Calculated properties

With r2SCAN+rVV10, we obtain for a-Se44Ga28Si20Ge8 (remark: a learned potential made the glass) a mean Born charge (Ga) of 2.15 e, a mean Born charge (Ge) of 0.56 e, a mean Born charge (Se) of -1.89 e and a mean Born charge (Si) of 0.95 e.

Calculations on a-Si0.94Al0.06O0.55N0.94 with DFT-r2SCAN (remark: a learned potential made the glass) yield a static dielectric constant of 7.343.